Computed values

[PBEsol on rescaled r2SCAN geometries] iridium(IV) oxide (IrO2) (P4_2/mnm, tetragonal), fluorine trapped by the oxygen vacancy, F with 3 Ir and 1 O neighbors, incl. vacancy formation, μ_F from HF with H2 released, μ_O from pure O (remark: not checked against measurements): solution energy (without zero-point energy) = 3.35 eV, solution energy (with zero-point energy from r2SCAN) = 3.31 eV
[PBEsol on rescaled r2SCAN geometries] scandium trialuminide (Al3Sc) (Pm-3m, cubic), O_{i}, most stable position, O coordination: 3 Al + 1 Sc, O source: O2(g) (remark: not checked against measurements): solution energy (without zero-point energy) = -2.89 eV, solution energy (with zero-point energy from r2SCAN) = -2.85 eV
[r2SCAN+rVV10 on rescaled r2SCAN geometries] titanium monosilicide (TiSi) (Pnma, orthorhombic), fluorine trapped by the titanium vacancy, F with 3 Ti and 3 Si neighbors, incl. Ti vacancy formation, μ_F from HF with H2 as product, μ_Ti from pure Ti (remark: not checked against measurements): solution energy (without zero-point energy) = 4.24 eV, solution energy (with zero-point energy from r2SCAN) = 4.17 eV
[RPBE on r2SCAN geometries] tungsten hemicarbide (W2C) (P-31m, trigonal), Co_{W} (remark: not checked against measurements): solution energy (against bulk Co and bulk W) = 0.67 eV
[r2SCAN+rVV10 on rescaled r2SCAN geometries] wolfram (W) (Im-3m, cubic), I_{i}, minimum-energy I site, 9 W in the coordination shell, W dislodged from host lattice sites, I2 as source gas (remark: not checked against measurements; the small cell strains the interstitial, raising its energy): solution energy (without zero-point energy) = 14.67 eV, solution energy (with zero-point energy from r2SCAN) = 14.71 eV
[DD-PBE0 on r2SCAN geometries] ruthenium interstitial in amorphous Nb2O5, charge state q = +4, electron chemical potential at midgap, average over the cells' most stable sites (remark: not checked against measurements; a learned potential made the glass; the glass settled further in some cells): solution energy (against a free Ru atom) = -6.38 eV
[DFT-r2SCAN] CoAl (Pm-3m), B trapped at a vacancy of Co, B next to 8 Al and 6 Co, including the vacancy's formation, B taken from α-rhombohedral B, removed Co referred to the pure element (remark: not checked against measurements; run without spin, though r2SCAN would give the crystal moments): solution energy (without zero-point energy) = 3.02 eV
[RPBE on r2SCAN geometries] an extra Na atom in amorphous Ta2N, relaxed from the largest voids, mean over sites (remark: not checked against measurements; a learned potential made the glass; the glass settled further at some sites): solution energy (against bulk Na) = 1.58 eV
[RPBE on r2SCAN geometries] titanium disilicide (TiSi2) (Fddd, orthorhombic), In_{Si} (remark: not checked against measurements): solution energy (against bulk In and bulk Si) = 1.89 eV
[DFT-r2SCAN] niobium(III) nitride (NbN) (P-6m2, hexagonal), Co_{Nb} (remark: not checked against measurements): solution energy (against bulk Co and bulk Nb) = 3.56 eV
[RPBE on r2SCAN geometries] TaTiN2 (I4_1/amd, tetragonal), Ni_{N}, ordered alloy (remark: not checked against measurements): solution energy (against bulk Ni and N2) = 3.79 eV
[PBEsol on r2SCAN geometries] lanthanum interstitial in amorphous La2O3, charge state q = +3, electron chemical potential at midgap, average over the cells' most stable sites (remark: not checked against measurements; a learned potential made the glass; the glass settled further in some cells; this method may prefer other sites): solution energy (against bulk La) = -5.55 eV, solution energy (against a free La atom) = -10.29 eV